First-principles data

## SiH₃ on the Ni/Si-terminated (111) surface of NiSi
rev-vdW-DF2 results
nearest-neighbour distance from adsorbate Si to surface Si: 2.36 Å
maximum Si-H bond length within the adsorbate: 1.50 Å

## adsorbed SiClCH₃ on Si-terminated tetragonal WSi₂(112)
rev-vdW-DF2 results
nearest-neighbour distance from adsorbate Si to surface Si: 2.28 Å
shortest interfacial Si–W bond, adsorbate Si to surface W: 2.58 Å
C–H bond distance in the adsorbate: 1.10 Å
C–Si bond distance in the adsorbate: 1.88 Å
Si–Cl bond distance in the adsorbate: 2.12 Å

## adsorbed SiBr₂Cl on Si-terminated tetragonal MoSi₂(112)
rev-vdW-DF2 results
nearest-neighbour distance from adsorbate Si to surface Si: 2.34 Å
Cl–Si bond distance in the adsorbate: 2.07 Å
Si–Br bond distance in the adsorbate: 2.25 Å

## SiHCl adsorbed on Si-terminated ZrSi2(021) (axes c < a < b)
rev-vdW-DF2 results
remark: some starts fell apart, so it may be short-lived
nearest-neighbour distance from adsorbate Si to surface Si: 2.41 Å
shortest interfacial Si–Zr bond, adsorbate Si to surface Zr: 3.31 Å
Si–H bond distance in the adsorbate: 1.50 Å
Si–Cl bond distance in the adsorbate: 2.11 Å

## SiHF₂ adsorbed on Si-terminated PtSi(011) (axes b < a < c)
rev-vdW-DF2 results
nearest-neighbour distance from adsorbate Si to surface Si: 2.34 Å
F–Si bond distance in the adsorbate: 1.60 Å
Si–H bond distance in the adsorbate: 1.49 Å

## SiBrI adsorbed on Si-terminated NbSi2(10-12)
rev-vdW-DF2 results
remark: some starts fell apart, so it may be short-lived
nearest-neighbour distance from adsorbate Si to surface Si: 2.41 Å
shortest interfacial Si–Nb bond, adsorbate Si to surface Nb: 2.52 Å
shortest interfacial I–Nb bond, adsorbate I to surface Nb: 3.01 Å
Br–Si bond distance in the adsorbate: 2.26 Å
Si–I bond distance in the adsorbate: 2.66 Å

## SiCl₂OCH(CH₃)₂/TiSi₂(021) adsorption system (C49 phase, Si outermost layer, axes ordered a < c < b)
rev-vdW-DF2 results
nearest-neighbour distance from adsorbate Si to surface Si: 2.31 Å
carbon–carbon bond length in the adsorbate: 1.52 Å
C–O bond distance in the adsorbate: 1.48 Å
O–Si bond distance in the adsorbate: 1.66 Å
Si–Cl bond distance in the adsorbate: 2.08 Å

## SiF₂CH₃/TaSi₂(101̄2) (Si-terminated)
rev-vdW-DF2 results
nearest-neighbour distance from adsorbate Si to surface Si: 2.37 Å
C–H bond distance in the adsorbate: 1.10 Å
C–Si bond distance in the adsorbate: 1.85 Å
maximum Si-F bond length within the adsorbate: 1.62 Å

## SiHCl₂/NiSi₂(111) (Si-terminated)
rev-vdW-DF2 results
nearest-neighbour distance from adsorbate Si to surface Si: 2.34 Å
Cl–Si bond distance in the adsorbate: 2.07 Å
Si–H bond distance in the adsorbate: 1.49 Å